First-principles data

With r2SCAN meta-GGA, we obtain for CaPt2Al (P63/mmc) a magnetic moment per atom of 0.00 μ_B/atom.

Calculations on CePd4Al4 (P4/nmm) with r2SCAN meta-GGA yield a magnetic moment per atom of 0.00 μ_B/atom.

Calculations on LiAlTe2 (R3m) with r2SCAN+D3 yield a magnetic moment per atom of 0.00 μ_B/atom.

Calculations on ferric oxyhydroxide (P21/c) with r2SCAN+U yield a magnetic moment per atom of 0.00 μ_B/atom.

With r2SCAN meta-GGA, we obtain for KLaVO4 (P4/nmm) a magnetic moment per atom of 0.00 μ_B/atom.

With DFT (PBE), we obtain for OsBe2B2 (Pa-3) a magnetic moment per atom of 0.00 μ_B/atom.

Calculations on K4CoH6 (Im-3m) with r2SCAN meta-GGA yield a magnetic moment per atom of 0.00 μ_B/atom.

Calculations on Y2Ta3Si4 (P21/c) with DFT (PBE) yield a magnetic moment per atom of 0.00 μ_B/atom.

Calculations on borane (P63/m) with r2SCAN+rVV10 yield a magnetic moment per atom of 0.00 μ_B/atom.

Calculations on SrEuHf2O6 (Cmmm) with r2SCAN meta-GGA (remark: the magnetic order is undecided) yield a magnetic moment per atom of 0.00 μ_B/atom.

With r2SCAN+rVV10, we obtain for PbBr3 (Pm-3m) a magnetic moment per atom of 0.00 μ_B/atom.

With r2SCAN meta-GGA, we obtain for RbNiSnO4 (P21/m) a magnetic moment per atom of 0.14 μ_B/atom.